| Crystal | Symmetry | Case | Method | Work function [eV] |
|---|---|---|---|---|
| ordered Hf0.5Zr0.5S1.25Te0.75 | Pm, No. 6 | sheet, 3-layer-thick film | HSE06+D3(BJ) | 5.07 |
| La2C2O | - | (010) film, thickness ≈ 9 Å, indices referred to the ordered cell, Si substituted for the outermost C | HSE06 hybrid DFT | 3.24 |
| CmPd3 | - | (111) film, t ≈ 7 Å, Zr replacing the outermost Cm atoms | r2SCAN meta-GGA | 4.75 |
| La3Rh2CuIn3 | P-62m, No. 189 | (10-10) face, thickness t = 6.5 Å | r2SCAN meta-GGA | 2.65 |
| CoCu3Al6 | P3m1, No. 156 | (11-20) face, thickness t = 4.1 Å | r2SCAN+rVV10 | 4.68 |
| ThCr2Si2-type BaRu2As2 | - | (101) face, thickness t = 7.8 Å | GGA-PBEsol | 4.23 |
| IrAl2 | Cmcm, No. 63 | (001) face, thickness t = 23.1 Å | GGA-PBEsol | 4.27 |
| Nb3W4 | R-3m, No. 166 | (10-11) face, thickness t = 7.7 Å | GGA-PBEsol | 4.27 |